## Zr2BTe (No. 194), Br dopant on a Te site (Br(Te)), 25% Br-doped
HSE results
DOS within ~0.4 eV of E_F: 0.328 states/eV per atom